Simulation summary

At the HSE06 hybrid DFT level, BaCrRuP2 (space group No. 119) shows a theoretical VBM–CBM gap of 0.00 eV. At the r2SCAN meta-GGA level, Y4Rh2Zn5 (space group No. 10) shows a theoretical VBM–CBM gap of 0.00 eV. At the HSE06 hybrid DFT level, Sr2BiVO6 (space group No. 36) shows a theoretical VBM–CBM gap of 4.18 eV. According to r2SCAN meta-GGA, Sc2ZnIn (space group Fm-3m) has a theoretical VBM–CBM gap of 0.00 eV. According to HSE06 hybrid DFT, C8H16Cl2S2Se (space group C2/c) has a theoretical VBM–CBM gap of 3.34 eV. According to HSE06 hybrid DFT, Li2MgH4 (space group No. 55) has a theoretical VBM–CBM gap of 4.57 eV. According to r2SCAN meta-GGA, Th6Mn23-type Zr6Fe23 (space group Fm-3m) has a theoretical VBM–CBM gap of 0.00 eV. At the HSE06 hybrid DFT level, BaCe2O4 (space group No. 62) shows a theoretical VBM–CBM gap of 1.99 eV. At the r2SCAN meta-GGA level, BaCu(CO3)F2 (space group No. 176) shows a theoretical VBM–CBM gap of 1.26 eV. According to HSE06 hybrid DFT, AcCoAsO6 (space group C2) has a theoretical VBM–CBM gap of 3.04 eV. According to HSE06 hybrid DFT, NaCdCrCl6 (space group No. 163) has a theoretical VBM–CBM gap of 4.08 eV. According to r2SCAN+rVV10, C13H12N4O2 (space group No. 11) has a theoretical VBM–CBM gap of 1.69 eV. According to HSE06 hybrid DFT, BaAl4O7 (space group No. 62) has a theoretical VBM–CBM gap of 6.03 eV. According to HSE06 hybrid DFT, Y5Nb2O12 (space group No. 12) has a theoretical VBM–CBM gap of 1.73 eV. At the HSE06 hybrid DFT level, Ac4PtSe3 (space group Cmmm) shows a theoretical VBM–CBM gap of 0.00 eV. According to r2SCAN meta-GGA, TiV3Mn4 (space group Pmmm) has a theoretical VBM–CBM gap of 0.00 eV. At the r2SCAN meta-GGA level, Sc5Pt4Cu (space group No. 123) shows a theoretical VBM–CBM gap of 0.00 eV. According to HSE06 hybrid DFT, CaRu2Ga2C (space group P4/mmm) has a theoretical VBM–CBM gap of 0.00 eV. According to HSE06 hybrid DFT, SrPtSn2Si (space group I4mm) has a theoretical VBM–CBM gap of 0.00 eV. At the HSE06 hybrid DFT level, Na2Mg2O3 (space group P21/c) shows a theoretical VBM–CBM gap of 4.22 eV. According to HSE06 hybrid DFT, RbLaPo2 (space group No. 166) has a theoretical VBM–CBM gap of 1.94 eV. At the r2SCAN meta-GGA level, PtCuAg (space group No. 156) shows a theoretical VBM–CBM gap of 0.00 eV. At the HSE06 hybrid DFT level, Ba3Ho2OsO9 (space group No. 164) (remark: 4f levels left out) shows a theoretical VBM–CBM gap of 0.91 eV. According to HSE06 hybrid DFT, C18H15FO (space group No. 7) has a theoretical VBM–CBM gap of 4.55 eV. At the r2SCAN meta-GGA level, Ti3Ru4Si (space group No. 166) shows a theoretical VBM–CBM gap of 0.00 eV. According to HSE06 hybrid DFT, BaZn2P2 (space group No. 62) has a theoretical VBM–CBM gap of 0.94 eV. According to HSE06 hybrid DFT, CrP5O15 (space group No. 7) has a theoretical VBM–CBM gap of 1.62 eV. At the r2SCAN meta-GGA level, CsVO2(NO3)2 (space group No. 19) shows a theoretical VBM–CBM gap of 1.80 eV. At the HSE06 hybrid DFT level, KSrRu2O8 (space group No. 12) shows a theoretical VBM–CBM gap of 0.00 eV. According to r2SCAN meta-GGA, Au2InGaO6 (space group No. 15) has a theoretical VBM–CBM gap of 1.46 eV. According to HSE06 hybrid DFT, LiPb2BrCl4 (space group C2/m) has a theoretical VBM–CBM gap of 4.07 eV. According to HSE06 hybrid DFT, CrPdAu6 (space group No. 123) has a theoretical VBM–CBM gap of 0.00 eV.